Computed values

| Compound | Space group | Case | experiment | Functional | Remark | Surface energy σ [J/m²] |
|---|---|---|---|---|---|---|
| thallium gallium telluride TlGaTe₂ | I4/mcm, no. 140 | (101) slab, 7.9 Å thin film | - | PBE | doubtful: it includes the strain energy of another functional's geometry | 0.32 |
| ZrCrCN | P3m1 | (11-20) surface, 7.6 Å film | - | PET-OMat-S (machine-learned potential) | - | 1.15 |
| gallium aluminum phosphide GaAl₂P₃ | P3m1, no. 156 | (112̄0) slab, 5.8 Å thin film | - | PBE | - | 0.90 |
| (101̄0) C14 Cr₂Ta surface | - | 12.6 Å thin film | - | PBEsol | doubtful | 3.52 |
| tantalum carbide TaC | P6₃mc, no. 186 | (112̄0) slab, 3.4 Å thin film | TaC (phase not stated): mean surface energy 1.29 J/m² (1373 K) | PBE | - | 2.13 |
| PtNi₂Cu₂Al₅ intermetallic | P3m1, no. 156 | (112̄0) slab, 4.0 Å thin film | - | PBE | doubtful: it includes the strain energy of another functional's geometry | 1.56 |
| (111) Cu3Au-type TiZn₃ surface | - | 6.7 Å thin film | - | PBEsol | - | 1.68 |
| AuCu2Sn | Cmcm | (001) surface, 4.4 Å film | - | PBE+D3(BJ) | doubtful: it includes the strain energy of another functional's geometry | 1.54 |
| (010) ordered Ga₀.₈Al₀.₂As₀.₈Sb₀.₂ surface | Cm, no. 8 | 4.1 Å thin film | - | PBE | doubtful: it includes the strain energy of another functional's geometry | 0.47 |
| (0001) α-quartz O₂Si surface | - | 9.1 Å thin film | O2Si (quartz, P3121): mean surface energy 0.78 J/m² (powder) | RPBE | doubtful: it includes the strain energy of another functional's geometry | 2.07 |
| (110) fluorite-type AuGa₂ surface | - | 11.0 Å thin film | - | PBE | - | 0.67 |
| δ′-Ti2N | I41/amd | (110) surface, 5.9 Å film | - | SevenNet-l3i5 (machine-learned potential) | - | 1.97 |
| W3Ag | Cmmm | (010) surface, 6.6 Å film | - | r²SCAN+rVV10 | doubtful: it includes the strain energy of another functional's geometry | 2.93 |
| (112̄0) ordered Mg₀.₇₅Zn₀.₂₅O surface | R3̄m, no. 166 | 4.5 Å thin film | - | r2SCAN | - | 2.39 |
| (101̄0) wurtzite MgTe surface | P6₃mc, no. 186 | 4.0 Å thin film | - | LDA | doubtful: it includes the strain energy of another functional's geometry | 0.34 |
| (112̄0) ordered PbS₀.₅Se₀.₅ surface | R3̄m, no. 166 | 4.2 Å thin film | - | PET-MAD-S 1.6 (machine-learned potential) | - | 0.22 |